GGA-PBEsol predicts that the (001) surface of YbSi (space group Cmcm) (7.7 Å film) has a specific surface energy of 1.07 J m⁻².
GGA-PBE predicts that the (11-20) surface of Mn2STe (space group R3m) (6.3 Å film) has a specific surface energy of 0.31 J m⁻².
PET-OMat-S (machine-learned potential) predicts that the (0 1 0) surface of baddeleyite-type HfO2 (t_film = 10.3 Å) has a specific surface energy of 2.45 J m⁻².
DFT-LDA predicts that the (11-20) surface of Al1 Mg1 O4 Sc1 (space group No. 160) (t_film = 8.1 Å) (remark: doubtful: it includes the strain energy of another functional's geometry) has a specific surface energy of 1.50 J m⁻².
DFT-LDA gives the (010) surface of MnPd4Zn (space group P21/m) (4.1 Å film) (remark: not the ground state; doubtful: it includes the strain energy of another functional's geometry) a specific surface energy of 2.09 J m⁻².
SevenNet-0 (machine-learned potential) gives the (100) surface of η2-AlCu (space group C2/m) (18.9 Å film) a specific surface energy of 1.06 J m⁻².
When Fe (Im-3m) is measured, the mean surface energy is 2.1 J/m² (generally measured just below the melting point). MACE-MPA-0 (machine-learned potential) gives the (1 1 1) surface of bcc Fe (space group No. 229) (t_film = 7.2 Å) a specific surface energy of 2.73 J m⁻².
GGA-PBE predicts that the (0 1 0) surface of Si1 Ti1 (space group No. 65) (t_film = 10.5 Å) has a specific surface energy of 1.14 J m⁻².
MACE-MPA-0 (machine-learned potential) predicts that the (100) surface of TaTiRu2 (space group Pmma) (8.8 Å film) has a specific surface energy of 2.00 J m⁻².
SevenNet-0 (machine-learned potential) predicts that the (1 1 0) surface of L10 PtNi (t_film = 5.7 Å) has a specific surface energy of 2.20 J m⁻².
DFT-LDA predicts that the (11-20) surface of Al1 As2 Ga3 P2 (space group No. 160) (t_film = 9.8 Å) (remark: doubtful: it includes the strain energy of another functional's geometry) has a specific surface energy of 0.91 J m⁻².
When Ag (Fm-3m) is measured, the mean surface energy is 1.1 J/m² (solid-vapour, at the melting point). GGA-PBEsol predicts that the (10-10) surface of 4H-Ag (space group P63/mmc) (7.4 Å film) has a specific surface energy of 1.03 J m⁻².